Q: What does r2SCAN meta-GGA give for orthorhombic In3Ga2AlSb6 (C222) (remark: without LO-TO splitting)?
A: The ω_max(Γ) is 300 cm^-1.

Task: estimate the DD-RSH-CAM result for Rb2Cs2HgP2 (R-3m).
Answer: theoretical Eg^dir 2.062 eV

Task: estimate the PET-OMat-S (machine-learned potential) result for tetragonal Zr2Ti2GeSi (P4mm) (+1% (001) biaxial strain).
Answer: average volume per atom 18.2 Å^3/atom

Task: estimate the r2SCAN meta-GGA result for tetragonal CsK2PO4 (I-42m) (external pressure of 5 GPa).
Answer: theoretical Eg^dir 5.148 eV

Q: What does rVV10 give for vulcanite copper monotelluride (Pmmn) (+1.5% (001) biaxial strain)?
A: The strain energy Es is 2.260 meV atom⁻¹ and the mean in-plane stress σ∥ (positive = tensile) is 0.925 GPa.

Q: What does HSE12 give for Rb2LiScF6 (Fm-3m) (on the lattice of Rb2LiGaF6)?
A: The theoretical bandgap is 10.18 eV.

Q: What does r2SCAN meta-GGA give for Pd8SnGe (C2/m)?
A: The density of electronic states g(E) within roughly 0.4 eV on either side of the Fermi level is 0.435 states/eV per atom, the ω_max(Γ) of the simulation cell is 251.7 cm^-1 and the ΔE_mix vs. Cmmm Pd4Sn and Cmmm Pd4Ge is 17.60 meV atom⁻¹.

Q: What does DFT (PBEsol) give for rhombohedral Mg2CdZn2O5 (R-3m) (-0.75% uniaxial strain parallel to [1-100])?
A: The strain energy Es is 0.423 meV atom⁻¹ and the applied uniaxial stress (σ > 0 for tension) is -1.591 GPa.

Task: estimate the r2SCAN meta-GGA result for hexagonal Ti4Ga3 (P6/mmm).
Answer: ρ_calc 6.104 g cm⁻³, average nearest-neighbor distance ⟨dNN⟩ 2.548 Å, unit-cell edge length a 5.092 Å, unit-cell parameter c 4.854 Å and average of the 12 shortest interatomic distances from the Ga site 2.747 Å

Q: What does r2SCAN meta-GGA give for Li2YO6I (R-3) (at 4 GPa)?
A: The static relative permittivity is 12.3.

Task: estimate the DFT (PBEsol) result for rhombohedral Ge8Si7C (R3m).
Answer: c44 51.20 GPa, isotropic Poisson ratio (VRH) 0.232, Vickers hardness predicted by an empirical model 8.326 GPa, polycrystalline longitudinal sound velocity 6.237 km s⁻¹, transverse acoustic velocity vT in polycrystalline form 3.683 km s⁻¹ and elastic-constant Debye temperature TD 446.4 K

Task: estimate the DFT (PBEsol) result for tetragonal TiVSi (P4/nmm).
Answer: formation energy from the elements -0.73 eV per atom

Task: estimate the PET-OMat-S (machine-learned potential) result for tetragonal BaAg2Si2 (I4/mmm) (+1% (110) biaxial strain) (remark: without LO-TO splitting).
Answer: ω_max(Γ) 335 cm^-1

Task: estimate the vdW-DF3-opt1 result for cubic BaSrScSbO6 (F-43m) (remark: doubtful: the cell and its end members may not have kept one structure).
Answer: ΔE_mix vs. Fm-3m Ba2ScSbO6 and Fm-3m Sr2ScSbO6 5.250 meV atom⁻¹

Q: What does CAM-B3LYP give for SrCdAsI (R-3m) (+2% biaxial strain in the (0001) plane, other dimensions held) (remark: doubtful: the k-mesh, or the interpolation on it, may be too coarse)?
A: The theoretical Eg^dir is 4.120 eV.

Q: What does r2SCAN+D3(BJ) give for tetragonal Ti4RhIn (P4/mmm)?
A: The formation energy from the elements is -0.44 eV per atom.

Task: estimate the HSE06 hybrid DFT result for orthorhombic La2InTe (Cmcm) (remark: without LO-TO splitting).
Answer: ω_max(Γ) 148 cm^-1

Q: What does r2SCAN+D3(BJ)-ATM give for monoclinic sodium antimonite (NaSbO2) (C2/c)?
A: The hole effective mass mh* harmonically averaged over directions is 0.971 m_e.

Q: What does HSE12 give for YRh2B2C (I4/mmm)?
A: The theoretical bandgap is 0.00 eV.

Q: What does DFT (PBEsol) give for orthorhombic BaSeBr (Immm)?
A: The CBM effective mass is 0.50 m_e.

Task: estimate the BLYP result for akimotoite (magnesium metasilicate) (+1.5% strain along the [1-100] axis, no transverse cell relaxation).
Answer: theoretical Eg^dir 6.301 eV
Experimentally, unstrained MgSiO3 (enstatite, Pbca) has a band gap of 8.8 eV (300 K, normal-incidence specular reflectance).

Q: What does r2SCAN meta-GGA give for triclinic Cu2InScSe3S (P1)?
A: The average volume per atom is 23.5 Å^3/atom.

Task: estimate the MACE-MPA-0 (machine-learned potential) result for tetragonal Ta4NiAl (I422).
Answer: formation energy from the elements -0.18 eV per atom

Q: What does HSE06 hybrid DFT give for orthorhombic La2Ag3Si (Pmm2)?
A: The average volume per atom is 24.6 Å^3/atom.